DFT results

- Hf2ZrS3Se3 [P3m1]: LDA computed gap between filled and empty levels 0.088 eV
- trigonal Ge2SeSnTe2 [No. 156], substitutional P on the Se site (P(Se)), substituted fraction x = 1/4: rev-vdW-DF2 computed gap between filled and empty levels 0.000 eV
- SiGe3 [P3m1], As substituting for Ge (site 3 of 9), 1 in 36: GFN1-xTB (tight binding) computed gap between filled and empty levels 0.000 eV
- rhombohedral ordered Sn0.125Si0.875 [No. 160], substitutional Al on the Si site (Al(Si)) (site 7 of 7), x_Al = 3.57%: GGA-PBE computed gap between filled and empty levels 0.000 eV